Simulation summary

| crystal | space group | system | functional | remark | result |
|---|---|---|---|---|---|
| intermetallic ScRhAu2 | I4/mmm, #139 | - | GGA-PBEsol | - | ρ(300 K) 13.8 uOhm cm |
| KLaHf2O6 | P4/mmm | on the lattice of KLaTi2O6 | DD-r²SCANH | - | calculated min. direct gap 6.099 eV |
| bismuth antimonate | I4_1/a, #88 | - | r²SCAN | - | ⟨ε∞⟩ 5.354; directionally averaged long-wavelength refractive index 2.314; birefringence Δn (ne − no) -0.036 |
| VWSi2C4 | P3m1, #156 | - | GGA-PBEsol | - | formation energy 0.08 eV atom⁻¹ |
| Hf2C (hafnium carbide) | R-3m, #166 | - | r²SCAN+D3(BJ)+SOC | - | average DOS within approximately ±0.2 eV of the Fermi level 0.586 states/eV per atom; average vF 3.847 10⁵ m/s |
| BaMgC4 (barium magnesium carbide) | Cmmm, #65 | keeping the CaMgC4 lattice | r²SCAN | - | lowest optical phonon frequency at Γ (imaginary shown as negative) -494.5 cm⁻¹; ⟨ε∞⟩ 3.926; directionally averaged long-wavelength refractive index 1.981 |
| YTi2N3 | P-3m1 | on the lattice of YHf2N3 | PBEsol+DMFT | - | largest persistent d-electron local moment in the paramagnet 0.132 μ_B; maximum instantaneous local moment of a d shell 1.404 μ_B; mass enhancement factor 1.222 |
| CrGeS2 | R-3m, #166 | - | LDA | not the ground state | average DOS within approximately ±0.2 eV of the Fermi level 0.647 states/eV per atom; average vF 3.350 10⁵ m/s; degree of spin polarisation around EF 67.59 %; largest atomic spin magnetic moment 2.637 μ_B |